Simulation summary

| crystal | space group | theory | remark | total magnetic moment per atom [Bohr magnetons per atom] | experimental value |
|---|---|---|---|---|---|
| Hf2Pa2Ba2SbN6 | No. 139 | r2SCAN+rVV10 | the magnetic order is undecided | 0.08 | - |
| Zr10Ca2Sb2N5 | No. 119 | r²SCAN | - | 0.00 | - |
| La3NTe3 | No. 62 | r²SCAN | - | 0.00 | - |
| AlCuP4 | No. 14 | r²SCAN | - | 0.00 | - |
| Bi2Mn2Ba | No. 164 | r2SCAN+rVV10 | - | 0.00 | - |
| Tm5SiS5 | No. 12 | r²SCAN | 4f moments left out | 0.00 | - |
| BiCe3Ge4O16 | No. 21 | r²SCAN | the magnetic order is undecided | 0.04 | - |
| Be7Cu16PbGe7SiSe32 | No. 111 | HSE | - | 0.00 | - |
| Mo2Cu2O7 | No. 2 | r2SCAN+U | - | 0.00 | - |
| NaLi2Sb | Fm-3m | HSE | - | 0.00 | - |
| MoSi7Se8S7F | No. 1 | r2SCAN+rVV10 | the magnetic order is undecided | 0.12 | - |
| Ru2NiCa2 | No. 166 | GGA-PBEsol | - | 0.00 | - |
| AlCa2Li3As2Se2 | No. 10 | r2SCAN+rVV10 | - | 0.00 | - |
| Be2CaAs2 | No. 164 | r2SCANh | - | 0.00 | - |
| Ta4W4CuHg | C2/m | r²SCAN | - | 0.00 | - |
| TaMoSi2N5 | R3m | r²SCAN | - | 0.00 | - |
| AgSc15O40Se8 | No. 1 | r²SCAN | the magnetic order is undecided | 0.03 | - |
| SiTe | No. 186 | optB86b-vdW | - | 0.00 | - |
| Li2MgNi3O8 | P4332 | r²SCAN | - | 0.00 | - |
| VPt3 | Pm-3m | r²SCAN | - | 0.34 | saturation moment per atom 0.0253 μB (Cu3Au type, atomically ordered) |
| Pd7Al13 | Pm | r²SCAN | - | 0.00 | - |
| beta-CuI | No. 186 | r2SCAN+rVV10 | - | 0.00 | - |
| PbGe8Si7S32 | No. 81 | r2SCANh | - | 0.00 | - |
| Ta3NbO20As4 | No. 75 | r²SCAN | - | 0.00 | - |